| Formula | Space group | System | experiment | Theory | Result |
|---|---|---|---|---|---|
| GaIn3P2As2 | Cm | (010) in-plane biaxial strain of +0.8% | - | PBE | longest distance from As to its first shell of neighbours 2.679 Å; strain normal to the (010) plane -0.490 % |
| Ni3Fe | P2/m | - | Fe0.25Ni0.75 (Pm-3m): ordered moment = 3.1 μB (single crystal, for Fe, 300 K, atomically ordered, neutron scattering) | PBEsol | density of states within about 0.2 eV of the Fermi level 1.106 states/eV per atom; spin polarisation near the Fermi level -69.53 %; largest spin moment on one atom 2.608 μB |